Calculated properties

- Hf(CN2)F2 (P4/mmm): r²SCANh computed energy gap 3.6 eV
- C4 Cd1 N8 Zn3 (C2): hybrid DFT (HSE06) computed energy gap 4.4 eV
- K2 Li1 O4 V1 (Cmc2_1): hybrid DFT (HSE06) computed energy gap 5.6 eV
- Au3 Gd1 O6 (P-3m1): hybrid DFT (HSE06) computed energy gap 3.2 eV
- Mg2 O8 Pt3 (R3m): DD-r²SCANH with spin-orbit coupling computed energy gap 3.6 eV
- As2 O9 Te2 (R-3c): hybrid DFT (HSE06) computed energy gap 3.6 eV
- Al2 Cu1 Na1 Te4 (I-42m): DD-r²SCANH with spin-orbit coupling computed energy gap 1.8 eV
- C1 N1 Ti3 (R3m): DFT (PBEsol) computed energy gap 0.0 eV